Calculated properties

DFT-HSE06 run on diamond cubic elemental silicon (#227), Sb_Si–C_Si center, μ_tot(q = +1) = 0 μB, μ_tot(q = 0) = 1 μB (remark: the pair isn't bound at some charges; such values missed their lab check) finished: lattice relaxation energy in charge state +1, starting from the relaxed structure of charge state 0 = 0.48 eV, Huang–Rhys factor for lattice relaxation after the charge-state change 0 → +1, evaluated in charge state +1 = 13, effective phonon energy ħΩ in charge state +1, along the +1/0 configuration coordinate = 38 meV, effective phonon energy ħΩ in charge state 0, along the +1/0 configuration coordinate = 20 meV, luminescence band width at 0 K for capture of a hole by the defect with charge 0 = 0.29 eV